First-principles data

When C on Si's site next to interstitial H in α-quartz SiO2 (space group P3221) (charge -1, atom: C with 1 H at 1.09 Å and 3 O at 1.40 to 1.41 Å, part of the defect) is calculated with PBEsol ΔSCF on r2SCAN geometries (remark: such values missed their lab check), the C 1s core-level binding energy shift relative to substitutional C on the Si site in charge state 0 is -3.81 eV.